Simulation summary

crystal	experiment	theory	remark	result
monoclinic MoO₂ (010)/β-TeO₃ (0001) interface	-	r2SCAN+rVV10	-	shortest distance across 1.71 Å; interface dipole -1.69 eV
ScNi2 on Ge(001)	-	r2SCAN with HSE06 band edges	this method failed its lab check	electron barrier 0.28 eV; hole barrier 0.37 eV
monolayer Mo₀.₇₅W₀.₂₅Se₂ stacked on monolayer ZrSSe	-	r2SCAN+rVV10 with HSE06 band edges	this method failed a lab check: barrier for holes	hole barrier from the lower sheet into the upper -0.737 eV
monolayer WTeSe stacked on monolayer Mo₀.₅W₀.₅Se₂	-	r2SCAN+rVV10	-	binding energy 17.47 meV/Å²; spacing 3.53 Å; interface dipole 0.005 eV
stannite-type Cu₂CdGeTe₄ (103)/hexagonal MoS₂ (0001) interface	-	r2SCAN+rVV10	-	work of separation 0.25 J/m²; shortest distance across 2.28 Å; interface dipole 0.11 eV
Ama2 Sr2SnS4(010) on Cmc21 BaMgF4(010)	-	r2SCAN+rVV10 with HSE06 band edges	-	valence offset (film less substrate) 4.79 eV; conduction offset (film less substrate) -1.09 eV
monoclinic Ga₂O₃ (100)/cubic C (111)	C on Ga2O3 (β): Schottky barrier for electrons = 1.5 eV (single crystal, (-201) face, graphitic carbon contact, after annealing at 595 K in N2, I-V)	r2SCAN+rVV10 with HSE06 band edges	-	valence offset (film less substrate) -2.30 eV; conduction offset (film less substrate) -3.43 eV
rhombohedral Ni₃S₂ (10-11)/cubic LaMg₂ (100) interface	-	r2SCAN+rVV10	-	work of separation 2.82 J/m²; shortest distance across 2.40 Å; contact potential 1.78 eV
Cmcm NiB(010) on R-3m KPrO2(10-14)	-	r2SCAN+rVV10	-	shortest distance across 1.94 Å; interface dipole 2.24 eV
orthorhombic LaScO₃ (100)/face-centered cubic Pd (110) interface	-	r2SCAN+rVV10	an idealized interface; this method failed its lab check	inverse interface capacitance with relaxed ions 0.6 m²/F; added equivalent oxide thickness with relaxed ions 0.2 Å
monoclinic MgV₂O₆ (001)/trigonal HfSe₂ (0001)	-	r2SCAN+rVV10 with HSE06 band edges	-	valence offset (film less substrate) -1.81 eV; conduction offset (film less substrate) 1.17 eV
Sn(100) on Al-ended AlB2(0001) (aluminium diboride structure)	-	r2SCAN+rVV10	-	work of separation 1.13 J/m²; work of adhesion (at most twice the metal's surface energy) 1.13 J/m²; contact angle 26 degrees; spacing 2.52 Å
Pm-3m ZrIr3(100) on I41/amd TiO2(112)	-	r2SCAN+rVV10	this method failed a lab check: work of separation	work of separation 2.16 J/m²
cubic La (111)/monoclinic Ba₃P₁₄ (010) Schottky contact	-	r2SCAN+rVV10 with HSE06 band edges	this method failed a lab check: a barrier's change between two metals on one substrate	electron barrier 0.93 eV; hole barrier 1.51 eV
NaCl-type TbAs (100)/cubic RuSi (100) Schottky contact	-	r2SCAN+rVV10 with HSE06 band edges	this method failed a lab check: a barrier's change between two metals on one substrate; 4f levels left out	electron barrier 0.43 eV; hole barrier 0.26 eV
cubic YP (100)/cubic CeO₂ (110) interface	-	r2SCAN+rVV10	this method failed a lab check: work of separation	work of separation 0.97 J/m²